DFT results

DFT-PBEsol run on stage-1 LiC6, -3% biaxial strain in the (0001) plane (remark: doubtful) finished: lattice strain perpendicular to the (0001) planes = 0.279 %
DFT-PBE run on ScGa2AlO6 (space group #146), -1.5% biaxial strain in the (0001) plane finished: lattice strain perpendicular to the (0001) planes = 1.108 %
PBE+D3(BJ) run on Sb2Te3 (space group #166), +1% biaxial strain in the (0001) plane finished: lattice strain perpendicular to the (0001) planes = -1.067 %
DFT-PBEsol run on GaAlO3 (space group #155), +0.5% biaxial strain in the (0001) plane finished: lattice strain perpendicular to the (0001) planes = -0.317 %
DFT-PBEsol run on alpha-quartz SiO2 (space group #154), -1.5% biaxial strain in the (0001) plane finished: lattice strain perpendicular to the (0001) planes = 0.282 %
DFT-PBEsol run on Rb4PtPdC4 (space group #164), +1.5% biaxial strain in the (0001) plane finished: lattice strain perpendicular to the (0001) planes = -0.094 %
DFT-PBE run on InGa3N4 (space group P3m1), +1% biaxial strain in the (0001) plane finished: lattice strain perpendicular to the (0001) planes = -0.504 %
DFT-r2SCAN run on Ti3AlC2 (space group #194), -2% biaxial strain in the (0001) plane finished: lattice strain perpendicular to the (0001) planes = 0.898 %
DFT-PBEsol run on Mn2IrCoGe2 (space group P-6m2), -2% biaxial strain in the (0001) plane finished: lattice strain perpendicular to the (0001) planes = 1.402 %
rev-vdW-DF2 run on Ge2SbGaTe5 (space group #156), +1.5% biaxial strain in the (0001) plane finished: lattice strain perpendicular to the (0001) planes = -1.764 %
DFT-PBEsol run on ZrSiC2 (space group #186), -2.4% biaxial strain in the (0001) plane finished: lattice strain perpendicular to the (0001) planes = 1.269 %
DFT-PBEsol run on ordered Ge0.9Si0.1 (space group #160), -1.2% biaxial strain in the (0001) plane finished: lattice strain perpendicular to the (0001) planes = 0.455 %